First-principles data

Compound	System	Functional	Remark	Highest occupied level of the slab's upper half (relative to vacuum) [eV]	Lowest unoccupied level of the slab's upper half (relative to vacuum) [eV]
rearranged form of fluorinated α-Al2O3(1-102), with terminal F and bridging F, after adsorbing 1.6 HF per nm²	in-plane supercell area: 1.22 nm2	r2SCAN+rVV10	a rebuilt layer, which a real surface needn't reach	-8.84	-2.61